First-principles data

Crystal, Symmetry, Case, Functional, Remark, Result
NpBa₃S₆, R3̄c, 237Np Mössbauer resonance, r²SCAN+rVV10, -, isomeric shift of Np referred to NpAl₂ -36 mm/s
K2ZnP4O12, Cc, -, DFT (r2SCAN), -, second-order elastic constant C44 25.0 GPa; second-order elastic constant C55 26.9 GPa; second-order elastic constant C66 22.3 GPa; second-order elastic constant C15 -3.9 GPa; second-order elastic constant C25 7.4 GPa; second-order elastic constant C35 -5.0 GPa
Zn₂Cu₁₅Sr₂, R3̄m, -, DFT (r2SCAN), -, interband ε2 at 0.5 eV 148; interband ε2 at 0.75 eV 77; interband ε2 at 1 eV 40; interband ε2 at 1.25 eV 23; interband ε2 at 1.5 eV 14; interband ε2 at 2 eV 8.8
CH₄NaO₇P₂Sm, P2₁/c, -, r²SCAN+rVV10, 4f levels left out, theoretical minimum direct band gap 6.05 eV
Nb₂CuSr₃O₉, C2/m, -, r²SCAN+U, -, occupation n_3d per Cu atom 9.1; band center ε_3d − E_VBM of occupied Cu states -3.19 eV; occupation n_4d per Nb atom 2.6; band center ε_4d − E_VBM of occupied Nb states -3.97 eV; occupation n_2p per O atom 5.1; band center ε_2p − E_VBM of occupied O states -2.46 eV
Nb12NiAl3, Pmmm, -, DFT (r2SCAN), -, ρ × λ (worst axis) 18.4 ×10⁻¹⁶ Ω m²; spin polarization of the current 0.0 %
CdHg₂TeSe₂, Cmc2₁, -, r²SCAN+rVV10, -, ΔHf -0.34 eV per atom
Cu2InGaTe2Se2, C2, -, r²SCAN+rVV10, -, magnitude of the Ga quadrupole coupling constant 5.81 MHz; highest zero-field quadrupole resonance frequency of the Ga nuclei 2.90 MHz; EFG Vzz (Te) -26.1 ×10²¹ V/m²; η of the EFG at Te 0.80; EFG Vzz (Se) -16.3 ×10²¹ V/m²; η of the EFG at Se 0.57
Ni₈CoFe₂, C2/m, -, DFT (r2SCAN), -, intraband plasma frequency 5.75 eV; Fermi-surface rms average of vF 4.10 ×10⁵ m/s; product of resistivity and mean free path 9.59 ×10⁻¹⁶ Ω m²; minimum plasma frequency 5.58 eV; maximum plasma energy ħω_p 5.86 eV; ρ0λ along the best axis 8.54 ×10⁻¹⁶ Ω m²
BaSr2Ga2Al3, P63/mmc, -, DFT (r2SCAN), -, magnitude of the Sr quadrupole coupling constant 0.537 MHz; highest zero-field quadrupole resonance frequency of the Sr nuclei 0.090 MHz; EFG Vzz (Ga) -3.12 ×10²¹ V/m²; η of the EFG at Ga 0.00; magnitude of the Ga quadrupole coupling constant 12.9 MHz; highest zero-field quadrupole resonance frequency of the Ga nuclei 6.44 MHz
InAg₂Ho, Fm3̄m, -, DFT (r2SCAN), -, optical absorption per unit volume of a small spherical particle in water between 400 and 700 nm 18 μm²/μm³; optical absorption per unit volume of a small spherical particle in water between 700 and 1350 nm 6.1 μm²/μm³
Mn6O11F, Amm2, -, r²SCAN+U, -, μ_0M_s 0.88 T; spin polarization ratio at the Fermi level 100 %
YTlNa₂Br₆, R3, -, r²SCAN shifted to the HSE06 gap + SOC, -, n(E ⊥ c) at 589 nm 1.91; c-axis refractive index at 589 nm 1.89
Ir₂YB₂, Fddd, -, DFT (r2SCAN), -, second-order elastic constant C11 228 GPa; second-order elastic constant C12 167 GPa; second-order elastic constant C13 218 GPa; second-order elastic constant C22 347 GPa; second-order elastic constant C23 144 GPa; second-order elastic constant C33 260 GPa
C₈H₆N₂O₃, P2₁/c, -, r²SCAN+rVV10, -, effective hole mass parallel to b 4.3 m_0; hole eff. mass (2° from a) 34 m_0
GeO₂, I4̄2d, -, DFT (r2SCAN), -, second-order elastic constant C11 63.1 GPa; second-order elastic constant C12 -7.1 GPa; second-order elastic constant C13 24.1 GPa; second-order elastic constant C33 53.1 GPa; second-order elastic constant C44 19.5 GPa; second-order elastic constant C66 17.9 GPa